First-principles data

r2SCAN meta-GGA run on a Si dangling bond (backed by three C) with N in place of the Si near the interface of SiO2 on 4H-SiC(11-20), 0.8 Å into the 4H-SiC from interface 2 (remark: one site in one model; not checked against measurements) finished: passivation reaction energy (negative if exothermic) exchanging atoms with N2 molecules and Si (Fermi level at mid-gap of 4H-SiC) = 2.32 eV